Calculated properties

AlIr in No. 221, freestanding 3.03-nm-thick (111)-oriented thin film, 35 atomic layers, both faces Al-terminated, 300 K, current along [10-1] by PBEsol on rescaled r2SCAN geometries (remark: not checked against measurements) -> width-normalized ballistic conductance 11.8 G₀/nm, Sharvin conductance per unit area 0.302 ×10¹⁵ S/m², ballistic conductance per unit area relative to bulk 0.942, σ/σ_bulk (same constant τ) 0.763
AgCa in No. 63 by PBEsol + Boltzmann transport (remark: the same calculation in r2SCAN missed its lab check) -> ρph along the a axis at 673 K 30.1 μΩ·cm, b-axis phonon-limited resistivity at 673 K 27.7 μΩ·cm, c-axis phonon-limited resistivity at 673 K 14.4 μΩ·cm, ρph,avg at 673 K (average over directions) 21.6 μΩ·cm
gaseous RuMeCl3⁻, doublet, anion of: trichloro(methyl)ruthenium by PBE0-D3(BJ)//ωB97X-D3(BJ) (remark: a ground state's spin is unsure) -> ΔEel(doublet → quartet) -0.03 eV
decomposition of adsorbed CH3C(CH)N to adsorbed CH3CN and adsorbed CH on the W(110) surface by rev-vdW-DF2 (remark: not checked against measurements) -> reaction energy with each species adsorbed separately -0.93 eV
gas-phase dissociation GaMe(OiPr) → GaMe + OiPr by r2SCAN-D4//ωB97X-D3(BJ) (remark: not checked against measurements) -> 0 K bond dissociation energy 2.44 eV
gaseous TiEtCl, name: chloro(ethyl)titanium by PBE0-D3(BJ)//ωB97X-D3(BJ) (remark: not checked against measurements) -> adiabatic IP 6.78 eV, EA (vertical) 0.48 eV
4H-SiC, Vac_C-Ge_Si pair, 4H polytype, charge -1, spin 1/2, on the hexagonal site of C and the hexagonal site of Si, about C1 symmetry, nucleus: Ge with 3 C at 1.99 to 2.02 Å, part of the defect, 2.97 Å from the atom with the most spin by r2SCAN on HSE06 geometries (remark: the isotropic part lacks core polarization) -> isotropic ⁷³Ge hyperfine constant -64.6 MHz, anisotropic ⁷³Ge hyperfine coupling constant b (A∥ = a + 2b) -4.16 MHz
ferroelectric LiNbO3 in R3c, Hf on Nb's site by r2SCAN -> minimum Hf–O interatomic distance in charge state +3 1.92 Å, distance of the Hf atom from the lattice site, charge +3 0.34 Å, minimum Hf–O interatomic distance in charge state 0 1.98 Å, distance of the Hf atom from the lattice site, charge 0 0.17 Å
gas-phase dissociative electron attachment e⁻ + ZrCpF → ZrF + Cp⁻ by r2SCAN-D4//ωB97X-D3(BJ) (remark: not checked against measurements; a ground state's spin is unsure) -> thermochemical onset at 0 K 2.97 eV
the gas-phase dissociation SiH2(nBu) → SiH2 + nBu by r2SCAN-D4//ωB97X-D3(BJ) (remark: not checked against measurements) -> 0 K bond dissociation energy 2.74 eV
amorphous 5:1:3 indium-gallium-zinc oxide, In atom (neighbours O at 2.09, 2.12, 2.14, 2.17 and 2.29 Å; nearest metal In at 3.03 Å; 2.27 Å from the defect) at an O vacancy (charge +1; the missing O was bonded to 4 In; nearest metals In at 2.0 Å, In at 2.0 Å, In at 2.3 Å, In at 3.6 Å and In at 3.7 Å) by r2SCAN (remark: not checked against measurements; a learned potential made the glass; it may ionize in a larger cell; this method's Ga and In couplings were 30 to 70% too small in two measured radicals; the isotropic part lacks core polarization; this form is never the stable one in HSE06) -> isotropic hyperfine constant A_iso of ¹¹⁵In 344 MHz, ¹¹⁵In HFCC (smallest-magnitude principal component) 319 MHz, principal ¹¹⁵In hyperfine coupling constant of intermediate magnitude 323 MHz, principal hyperfine parameter Aii of ¹¹⁵In (largest in magnitude) 389 MHz
monoclinic ZrO2 in No. 14, Sn_Zr, neutral by PBEsol -> distance between Sn and its 7th closest O neighbour 2.34 Å, spring constant along the line from tin to the 7th closest oxygen atom -1.0 eV/Å²